| Formula | System | Method | Remark | Result |
|---|---|---|---|---|
| Ce-doped monoclinic ZrO$_2$ (P21/c) with 6.25% of cation sites substituted | lattice-matched to the polar phase's (001) plane under -3% biaxial strain, own minimum-energy orientation, cation disorder from a single Zr$_{30}$Ce$_2$O$_{64}$ SQS | r2SCAN+rVV10 | the monoclinic phase is strongly distorted | mean Z* of Ce 5.49 e; mean Z* of Zr 5.37 e; mean Z* of O -2.69 e |
| Ce-doped monoclinic Hf$_{0.5}$Zr$_{0.5}$O$_2$ (P21/c) with 6.25% of cation sites substituted | lattice-matched to the polar phase's (001) plane under -1% biaxial strain, own minimum-energy orientation, cation disorder from a single Hf$_{15}$Zr$_{15}$Ce$_2$O$_{64}$ SQS | r2SCAN+rVV10 | - | mean Z* of Ce 5.53 e; mean Z* of Hf 5.22 e; mean Z* of Zr 5.29 e; mean Z* of O -2.64 e |
| monoclinic (P21/c) HfO2 with Ce on 6.25% of the cation sites | clamped to the polar phase's (111) plane at -1% biaxial strain, in its own lowest orientation, one quasi-random Hf30Ce2O64 cell | r2SCAN+rVV10 | the monoclinic phase is strongly distorted | mean Z* of Ce 5.38 e; mean Z* of Hf 5.22 e; mean Z* of O -2.61 e |